Li on Ga's site next to a vacancy of O in β-Ga2O3 [C2/m] (charge +1, spin 1/2, on the Ga site with 4 O at a mean 1.84 Å and the O site with 3 Ga at a mean 1.91 Å, about C1 symmetry, nucleus: Ga with 4 O at 1.83 to 1.86 Å, 3.34 Å from the atom with the most spin) was studied in r2SCAN on HSE06 geometries (remark: the isotropic part lacks core polarization; in a test radical the isotropic part was over 25% off the all-electron value), where its ⁶⁹Ga isotropic hyperfine coupling equals -23.0 MHz and its Ga-69 dipolar hyperfine constant A_dip (A∥ = A_iso + 2A_dip) equals 0.61 MHz. W_i in GaN (charge +1, spin 1/2, about Cs symmetry, nucleus: Ga with 4 N at 1.93 to 1.95 Å, 4.96 Å from the atom with the most spin, mean of 2 alike) was studied in hybrid DFT (HSE06) (remark: the isotropic part lacks core polarization), where its ⁶⁹Ga isotropic hyperfine coupling equals 8.45 MHz and its Ga-69 dipolar hyperfine constant A_dip (A∥ = A_iso + 2A_dip) equals 0.75 MHz. Nb_Ga in GaP (charge +1, spin 1/2, about D2d symmetry, nucleus: Ga with 4 P at 2.36 Å, 7.72 Å from the atom with the most spin, mean of 8 alike) was studied in DD-PBE0 on HSE06 geometries (remark: the isotropic part lacks core polarization), where its ⁶⁹Ga isotropic hyperfine coupling equals 3.79 MHz and its Ga-69 dipolar hyperfine constant A_dip (A∥ = A_iso + 2A_dip) equals 0.24 MHz. Ga on Si's site next to interstitial Cr in diamond cubic Si [Fd-3m] (charge +1, spin 2, about Cs symmetry, nucleus: Ga with 4 Si at 2.33 to 2.54 Å and 1 Cr at 2.46 Å, part of the defect, 2.46 Å from the atom with the most spin) was studied in PBEsol on HSE06 geometries (remark: the isotropic part lacks core polarization), where its ⁶⁹Ga isotropic hyperfine coupling equals -8.14 MHz and its Ga-69 dipolar hyperfine constant A_dip (A∥ = A_iso + 2A_dip) equals -4.44 MHz. Within PBEsol on HSE06 geometries, Zr_Ga in GaAs (charge 0, spin 1/2, about D2 symmetry, nucleus: Ga with 4 As at 2.45 Å, 8.03 Å from the atom with the most spin, mean of 4 alike) (remark: the isotropic part lacks core polarization) is found to have a ⁶⁹Ga isotropic hyperfine coupling of 6.95 MHz and a Ga-69 dipolar hyperfine constant A_dip (A∥ = A_iso + 2A_dip) of 0.21 MHz. Within PBEsol on HSE06 geometries, a nearest-neighbor Li_Zn–Li_Zn pair in InGaZnO4 [P2/m] (Ga and Zn ordered in rows, charge -1, spin 1/2, about Cs symmetry, nucleus: Ga with 5 O at 1.88 to 2.12 Å, 1.89 Å from the atom with the most spin) (remark: the isotropic part lacks core polarization) is found to have a ⁶⁹Ga isotropic hyperfine coupling of -97.1 MHz and a Ga-69 dipolar hyperfine constant A_dip (A∥ = A_iso + 2A_dip) of -0.80 MHz. Within DD-PBE0 on HSE06 geometries, Ga on Si's site next to interstitial H in zinc-blende SiGe [F-43m] (an ordered alloy, charge -1, spin 1/2, about Cs symmetry, nucleus: Ga with 4 Ge at 2.40 to 2.41 Å, part of the defect, 4.36 Å from the atom with the most spin) (remark: this charge is never the stable one; probably depends on the cell's size; the isotropic part lacks core polarization) is found to have a ⁶⁹Ga isotropic hyperfine coupling of -2.69 MHz and a Ga-69 dipolar hyperfine constant A_dip (A∥ = A_iso + 2A_dip) of -0.57 MHz. Within PBEsol on HSE06 geometries, a nearest-neighbor Ga_Al–Si_Al pair in theta-Al2O3 (charge 0, spin 1/2, on the Al site with 4 O at a mean 1.77 Å and the Al site with 4 O at a mean 1.77 Å, about C1 symmetry, nucleus: Ga with 4 O at 1.84 to 1.95 Å, part of the defect, 2.56 Å from the atom with the most spin) (remark: this charge is never the stable one; the isotropic part lacks core polarization) is found to have a ⁶⁹Ga isotropic hyperfine coupling of 1735 MHz and a Ga-69 dipolar hyperfine constant A_dip (A∥ = A_iso + 2A_dip) of 40.5 MHz. Within hybrid DFT (HSE06), a nearest-neighbor Ga_Hf–Ta_Hf pair in ordered Hf0.5Zr0.5O2 [Pc] (polar orthorhombic phase, Hf and Zr in alternate (001) planes, charge -1, spin 1/2, about C1 symmetry, nucleus: Ga with 6 O at 1.94 to 2.24 Å, part of the defect, 3.69 Å from the atom with the most spin) (remark: the isotropic part lacks core polarization) is found to have a ⁶⁹Ga isotropic hyperfine coupling of 3.48 MHz and a Ga-69 dipolar hyperfine constant A_dip (A∥ = A_iso + 2A_dip) of 0.36 MHz.